| Crystal | Case | Theory | Remark | Result |
|---|---|---|---|---|
| bulk AlN (P63mc) in which indium occupies 2.78% of the aluminum positions (impurity density 1.3×10²¹ cm⁻³) | periodic array of neutral dopants, at the undoped r2SCAN lattice, no spin-orbit coupling | DFT-r2SCAN | not checked against measurements | shift of the valence band edge on doping (aligned at the host's cores) 0.012 eV; spectral weight kept by the valence band edge 93 %; share of the valence band edge on In 2.0 %; shift of the conduction band edge on doping (aligned at the host's cores) -0.222 eV; spectral weight kept by the conduction band edge 93 %; share of the conduction band edge on In 12 % |
| cubic SrTiO3 (Pm-3m) with F on 4.17% of the O sites (2.1×10²¹ cm⁻³) | periodic array of neutral dopants, at the undoped r2SCAN lattice, no spin-orbit coupling | TASK on r²SCAN geometries | not checked against measurements; forms that distort the whole host were lower | shift of the valence band edge on doping (aligned at the host's cores) -0.107 eV; spectral weight kept by the valence band edge 87 %; share of the valence band edge on F 0.3 %; shift of the conduction band edge on doping (aligned at the host's cores) 0.150 eV; spectral weight kept by the conduction band edge 97 %; share of the conduction band edge on F 0.0 % |